According to PBEsol, Sr₄CuAg₃Zn₂ in Cm (biaxially strained by -1% in the (001) plane) has an E_strained − E_unstrained of 1.214 meV/atom and a half-trace of the in-plane stress tensor (compression negative) of -0.746 GPa.

At the MACE-MPA-0+D3(BJ) (machine-learned potential) level, IrIn6O12 in R-3 (+0.5% uniaxial strain along [0001]) shows an E_strained − E_unstrained of 0.146 meV/atom and a σ (uniaxial, tension positive) of 0.743 GPa.

At the MACE-MPA-0 (machine-learned potential) level, Pt5InGe in P4/mmm (+1.5% biaxial strain in the (001) plane) shows an E_strained − E_unstrained of 4.835 meV/atom and a half-trace of the in-plane stress tensor (compression negative) of 2.990 GPa.

At the AM05 level, LiCu₃ZrTe₄ in P4̄3m (shear strain of +3.6% between the [001] and [110] directions) shows an E_strained − E_unstrained of 1.505 meV/atom and a tangential stress of 0.554 GPa.

According to r2SCAN, InCuTiCl₆ in P312 (biaxially strained by -0.75% in the (0001) plane) has an E_strained − E_unstrained of 0.360 meV/atom and a half-trace of the in-plane stress tensor (compression negative) of -0.287 GPa.

At the r2SCAN level, Li6PO5Br in F-43m (+1.5% biaxial strain in the (001) plane) shows an E_strained − E_unstrained of 1.450 meV/atom and a half-trace of the in-plane stress tensor (compression negative) of 1.731 GPa.

At the r2SCAN level, FeSi-type chromium monogermanide (+1.5% axial strain in the [111] direction) (remark: doubtful) shows an E_strained − E_unstrained of 1.701 meV/atom and a σ (uniaxial, tension positive) of 2.825 GPa.

At the PBEsol level, ordered Cd₀.₆Hg₀.₄S₀.₆Te₀.₄ in I4̄m2 (+2.4% [001] uniaxial strain, lateral dimensions fixed) shows an E_strained − E_unstrained of 2.692 meV/atom and a σ (uniaxial, tension positive) of 1.413 GPa.